Computed values

compound, symmetry, system, functional, remark, result, lab value
ordered BiSbSe0.5Te2.5, "Pm, #6", "sheet, 2 monolayers", GLLB-SC, -, effective mass of electrons 0.11 mₑ, -
orthorhombic MgSiN2, -, "(010) face, 16.2 Å slab", optB88-vdW, doubtful: it includes the strain energy of another functional's geometry, surface energy σ 2.25 J/m^2, -
N2 Ta1 W1, "Pmm2, #25", -, r2SCAN+D3(BJ)+SOC, -, density of states within about 0.4 eV of the Fermi energy 0.367 states/eV per atom, -
K2NaAu3Sb2, R-3m, -, DFT-PBE, -, formation energy per atom -0.39 eV/atom, -
La1 Ni2 Si2, "I4/mmm, #139", "(100) face, 8.2 Å slab", DFT-PBE, doubtful, density of states within about 0.2 eV of the Fermi energy 0.698 states/eV per atom, -
Bi1 Mg3 Sb1, "P3m1, #156", "Li replacing Mg (Li_Mg) (next to 3 Bi and 3 Sb), doped at 1 in 18, biaxially strained by -0.8% in the (0001) plane", DFT-PBEsol, -, substitution energy -0.13 eV, -
Li2AgF4, C2/c, "Mg substituting for Li (site 1 of 2), 12.5% Mg", DFT-PBE, "doubtful: the average over energy may be far from the value at the Fermi level itself, and can even change the other way", density of states within about 0.4 eV of the Fermi energy 0.360 states/eV per atom, -
Co1 Fe2, -, "(010) film, thickness ≈ 8 Å, indexed as {110} in the underlying cubic cell, Ru substituted for the outermost Fe", DFT-PBEsol, -, vacuum work function 5.08 eV, -
Cd1 La2 Pb1 Pd4, "P-3m1, #164", -, DFT-PBEsol, -, unit-cell edge length a 4.674 Å; unit-cell edge length c 9.098 Å; ρ 9.868 g/cc; nearest-neighbor distance averaged over all atoms 2.850 Å; min. internuclear distance 2.796 Å, -
Cl1 Hf2 P1 S2, "Pm, #6", "sheet, 2 monolayers", PBE+D3(BJ), doubtful, ionization potential (IP) 5.39 eV, -
wurtzite ZnSe, -, "(10-10) face, 7.0 Å slab", HSE06@PBE, -, calculated min. direct gap 2.751 eV, "bulk ZnSe (wurtzite, P63mc): band gap = 2.8 eV (0 K, direct)"
Bi1 Rb3, "P6_3/mmc, #194", -, revPBE+D3(BJ), -, calculated band gap 0.00 eV, -
ordered In0.5GaAl0.5O3, "R3, #146", -, B3LYP, -, calculated band gap 4.76 eV, -
GaAl4As5, I-4, "(100) surface, 13.5 Å film", DFT-HSE06, -, calculated band gap 1.09 eV, -
Pb3 Se1 Sn1 Te3, "P4/mmm, #123", "Bi replacing Pb (Bi_Pb) (next to 1 Se and 5 Te), substituted fraction x = 1/12", PET-MAD-S 1.6 (machine-learned potential), -, substitution energy 0.92 eV, -
Mo2 S6 W1, "Cm, #8", "Bi replacing Mo (Bi_Mo) (site 2 of 2), substituted fraction x = 1/6", MACE-MPA-0+D3(BJ) (machine-learned potential), -, substitution energy 5.89 eV, -
Ba2 O3 Pd1, "Immm, #71", "F replacing O (F_O) (next to 1 Pd), substituted fraction x = 1/15", DFT-PBEsol, -, density of states within about 0.4 eV of the Fermi energy 0.149 states/eV per atom, -
InGaPAs, R3m, "neutral In-on-As antisite, 28-atom cell, from the pure elements", DFT-PBEsol, doubtful: it includes the strain energy of another functional's geometry, ΔEf 2.32 eV, -
Ag2 Li2 Sc1, "C2/m, #12", "(110) face, 3.5 Å slab", DFT-PBEsol, -, vacuum work function 2.82 eV, -
MgZn5O6, Cm, "neutral Zn vacancy (site 2 of 5), 36-atom cell", PW91, "doubtful: the moment doesn't fit the electron count, so bands are partly filled on this k-mesh", cell spin magnetic moment 1.837 Bohr magnetons; highest spin moment of any atom 0.295 Bohr magnetons, -
In1 N3 Sc1 Y1, "P3m1, #156", "(11-20) face, 8.4 Å slab", DFT-PBE, -, ionization potential (IP) 3.59 eV, -
Ge2 Sb2 Sn1 Te6, "Cm, #8", "neutral Te vacancy (V_Te) (site 6 of 6), 33-atom supercell", rVV10, -, mean outward displacement of first-shell atoms from the defect site 0.410 Å; maximum change in position of a host atom 0.412 Å, -
ordered Cd0.25Hg0.25Zn0.5S, "P3m1, #156", -, Stillinger-Weber (force field), -, average volume per atom 22.2 Å³/atom, -
As2 S1 Se2, "Cm, #8", -, PBE+D3(BJ), -, lowest zone-centre optic mode frequency (negative when imaginary) 55.25 cm-1, -
FeB-type HfSi, Pnma, "neutral Si interstitial, 32-atom cell", DFT-PBEsol, -, density of states within about 0.4 eV of the Fermi energy 0.340 states/eV per atom, -
Be12 Ta1, "C2/m, #12", "neutral Ta-on-Be antisite defect (Ta_Be) (14-fold site), 26-atom supercell", DFT-PBEsol, -, mean outward displacement of first-shell atoms from the defect site 0.111 Å; maximum change in position of a host atom 0.695 Å, -
Mo1 Ti1, "Cmmm, #65", "(010) face, 4.6 Å slab", DFT-r2SCAN, doubtful: it includes the strain energy of another functional's geometry, surface energy σ 2.42 J/m^2, -
As1 Ba1 F1 Zn1, "P4/nmm, #129", -, DFT (LDA), -, calculated band gap 0.15 eV, -
Mo4 Ti1, "I4/m, #87", "(110) face, 15.0 Å slab", DFT-PBE, -, nearest-neighbor distance averaged over all atoms 2.648 Å; film thickness measured between the outermost atomic centers 13.65 Å; min. internuclear distance 2.479 Å, -
Ni2GeSi, P21/m, "(010) surface, 6.8 Å film", RPBE, -, vacuum work function 4.29 eV, -
ordered SnSi1.5Ge1.5C, "Cm, #8", "Al replacing Sn (Al_Sn) (4-fold site), substituted fraction x = 1/6", DFT-PBEsol, -, unit-cell edge length a 6.372 Å; lattice parameter b 3.679 Å; unit-cell edge length c 15.90 Å; ⟨dNN⟩ at the dopant site 1.959 Å; change in cell volume per atom -2.416 %, -
SrCaN, P2/m, "(110) surface, 6.3 Å film", DFT-r2SCAN, -, surface energy σ 0.59 J/m^2, -